Calculations on Ba3CdIrO6 (barium cadmium iridium oxide) [R-3c] with r2SCAN meta-GGA yield an electric field gradient Vzz at Ir of -27.2 ×10²¹ V/m², a quadrupole asymmetry parameter for iridium of 0.23, a magnitude of CQ(Ir) of 537 MHz and a max. NQR freq. (Ir) of 271 MHz.
With r2SCAN meta-GGA, we obtain for the La-Pt-Au compound La2Pt15Au2 [R-3m] an electric field gradient Vzz at Au of 15.1 ×10²¹ V/m² and a quadrupole asymmetry parameter for gold of 0.00.